SiHF2* on Rh(111) by r²SCAN+rVV10//rev-vdW-DF2 (remark: the same calculation in rev-vdW-DF2 missed its lab check; the slab's lower magnetic state isn't used) -> formation energy relative to HF(g), SiH4(g) and H2(g) -3.91 eV
CH2CH on CH/Ru(0001) at a precoverage of 9.8 CH/nm², lateral cell area: 1.02 nm² by optB88-vdW//rev-vdW-DF2 (remark: the same calculation in rev-vdW-DF2 missed its lab check on clean surfaces) -> E_form using CH4 gas and H2 gas as references 1.59 eV, change in E_ads with respect to the pristine surface (positive = less strongly bound) 0.27 eV
Cl_O in amorphous In-Ga-Zn-O (In:Ga:Zn = 4:1:1), n-type limit (EF at the CBM), chemical potentials set by ½Cl2 and ½O2, original first shell of the O site: Zn at 1.96 Å, In at 2.09, 2.14 and 2.20 Å by HISS (remark: a learned potential made the glass; not checked against measurements; one site in one model; the ion has left its site, so it's more like an interstitial near a neutral vacancy; includes a lasting rearrangement of the glass) -> charged-state formation energy (q = -1) 3.16 eV
molecular N2 interstitial defect in a-InGaZnO4 cooled at a rate of 3 K ps⁻¹, at a site beside a void where it rests at charge 0 as an N2 molecule, with N bonded to Zn at 2.18 Å, and N bonded to In at 2.42 Å, Fermi level at the conduction band minimum, against N2 gas by DFT-HSE06 (remark: a learned potential made the glass; not checked against measurements; without dispersion; one site in one model) -> charged-state formation energy (q = 0) 1.55 eV
adsorbed cyclo[CH2CH2CH2CH2CH2CH2CH2CH] on the Si-terminated PtSi(011) surface (axes b < a < c) by r²SCAN+rVV10//rev-vdW-DF2 (remark: the same calculation in rev-vdW-DF2 missed its lab check) -> E_form using CH4 gas and H2 gas as references 5.06 eV
Cl_i in a-In-Ga-O (In:Ga = 1:2), at a site where it rests at charge -1 as a chloride ion, with Cl bonded to Ga at 2.46 Å, Ga at 2.47 Å, In at 2.88 Å, Fermi level at the conduction band minimum, against ½Cl2 by HISS (remark: a learned potential made the glass; not checked against measurements; one site in one model; includes a lasting rearrangement of the glass) -> charged-state formation energy (q = -1) -1.24 eV
CH2 adsorbed on Al3Sc(111) exposing both Al and Sc atoms by RPBE//rev-vdW-DF2 (remark: the same calculation in rev-vdW-DF2 missed its lab check) -> E_form using CH4 gas and H2 gas as references 0.85 eV
CH2C(O)CHCCH adsorbed on Mo(110) by r²SCAN+rVV10//rev-vdW-DF2 (remark: the same calculation in rev-vdW-DF2 missed its lab check) -> formation energy relative to CH4(g), H2O(g) and H2(g) 3.35 eV
HCO adsorbed on Si-terminated tetragonal MoSi2(112) by r²SCAN+rVV10//rev-vdW-DF2 (remark: the same calculation in rev-vdW-DF2 missed its lab check) -> formation energy relative to CH4(g), H2O(g) and H2(g) 1.44 eV
CCHCH2O* on Co(0001) by r²SCAN+rVV10//rev-vdW-DF2 (remark: the same calculation in rev-vdW-DF2 missed its lab check) -> formation energy relative to CH4(g), H2O(g) and H2(g) 3.61 eV
Ir(cyclo[CCH2CH2CHCHCH2CH2CH])(MeCp) adsorbed on Ir(211) by RPBE//rev-vdW-DF2 (remark: the same calculation in rev-vdW-DF2 missed its lab check; some starts fell apart, so it may be short-lived) -> formation energy with Ir(s), CH4(g) and H2(g) as reference states 14.93 eV
CH2OH adsorbed on Al/Rh-terminated RhAl(110) by optB88-vdW//rev-vdW-DF2 (remark: the same calculation in rev-vdW-DF2 missed its lab check) -> formation energy relative to CH4(g), H2O(g) and H2(g) 0.95 eV
WC [P-6m2], neutral W vacancy, rich limits set by the pure elements or spontaneous vacancies, ignoring other compounds by optB86b-vdW on r²SCAN geometries (remark: not checked against measurements) -> defect formation energy (W-rich) 6.54 eV, defect formation energy (C-rich) 6.05 eV
interstitial hydrogen near the Si(001)/SiO2 interface (model 2), 0.1 Å into the Si from interface 2, bonded to 2 Si at charge +1, bonded to 1 Si at charge -1, Fermi level at the VBM of Si, against H2 molecules by HISS (remark: one site in one model; includes a wider rearrangement of the stack; not checked against measurements) -> ΔHf (q = +1) -0.23 eV
P2 adsorbed on NiAl(110) exposing both Al and Ni atoms by r²SCAN+rVV10//rev-vdW-DF2 (remark: the same calculation in rev-vdW-DF2 missed its lab check; some starts fell apart, so it may be short-lived) -> E_form using PH3 gas and H2 gas as references -1.71 eV
CF3C(O)2CHCO* on Cu(111) by RPBE//rev-vdW-DF2 (remark: the same calculation in rev-vdW-DF2 missed its lab check) -> formation energy referenced to gas-phase H2O, CH4, HF and H2 10.73 eV
SiH3 adsorbed on Si/Ti-terminated C54-TiSi2(131) (axes a < b < c) by rev-vdW-DF2 (remark: this method missed its lab check) -> E_form using SiH4 gas and H2 gas as references -1.44 eV
Cl on O's site in amorphous In-Ga-Zn oxide (In:Ga:Zn = 2:1:1), at an O site originally bonded to Zn at 1.99 Å, Zn at 2.02 Å, In at 2.15 Å, In at 2.17 Å, Fermi level at the conduction band minimum, against ½Cl2 and ½O2 by HISS (remark: a learned potential made the glass; not checked against measurements; one site in one model) -> charged-state formation energy (q = +1) 2.30 eV
Ti(CH3)(NH2)Cp2 adsorbed on N/Ti-terminated TiN(100) by RPBE//rev-vdW-DF2 (remark: the same calculation in rev-vdW-DF2 missed its lab check) -> formation energy referenced to solid Ti and gas-phase CH4, NH3 and H2 12.40 eV
chain-C6 adsorbed on Si-terminated Mo3Si(110), chain-C6: a chain of bare carbon atoms by optB88-vdW//rev-vdW-DF2 (remark: the same calculation in rev-vdW-DF2 missed its lab check) -> E_form using CH4 gas and H2 gas as references 10.42 eV
N_O in amorphous In-Ga-Zn-O (In:Ga:Zn = 1:4:1), site: O, original coordination: 3 Ga (1.81, 1.93, 1.94 Å), Fermi level: CBM, reference states: ½N2 and ½O2 by DFT-HSE06 (remark: a learned potential made the glass; not checked against measurements, and a related check on crystals missed; one site in one model) -> charged-state formation energy (q = +1) 5.74 eV
SiCl2CH3* on W(110) by RPBE//rev-vdW-DF2 (remark: the same calculation in rev-vdW-DF2 missed its lab check) -> formation energy referenced to gas-phase CH4, SiH4, HCl and H2 -2.14 eV
peroxo defect of charge +2 arising from hole self-trapping in noncrystalline In-Ga oxide (In:Ga molar ratio 1:1), within a few Å of an O site at EV, initially d(O–Ga) = 1.85 Å and d(O–In) = 2.02, 2.22 Å, EF = EC, vs. pristine film by DFT-HSE06 (remark: a learned potential made the glass; not checked against measurements, and a related check on crystals missed; one site in one model) -> charged-state formation energy (q = +2) 2.71 eV
Ti(C6H6) adsorbed on the Al-terminated (110) surface of γ-TiAl by r²SCAN+rVV10//rev-vdW-DF2 (remark: the same calculation in rev-vdW-DF2 missed its lab check; the energy of spin polarization is rev-vdW-DF2's; the slab's lower magnetic state isn't used) -> formation energy with Ti(s), CH4(g) and H2(g) as reference states 5.24 eV